We ran optB88-vdW//r2SCAN+rVV10 on bis(ethylcyclopentadienyl)ruthenium adsorbed on a full inhibitor layer of 2,2,6,6-tetramethyl-3,5-heptanedione (enol) (bound by Hthd → C11H19O2* + ½ H2; 1.7 per nm²), less one molecule per cell, on bare TiN(100) (1.78 nm² cell) (remark: not checked against measurements) and found that its molecular adsorption energy (negative if bound) is -1.56 eV.
When Mo(CO)6 adsorbed on (001)-oriented monoclinic HfO₂ with an aminated surface of 3.8 NH₂ bridges and 3.8 OH bridges per nm² (1.06 nm² cell) is calculated with HSE06-D3(BJ)//r2SCAN+rVV10 (remark: not checked against measurements; the slab has a lower form), the molecular adsorption energy (negative if bound) is -0.76 eV.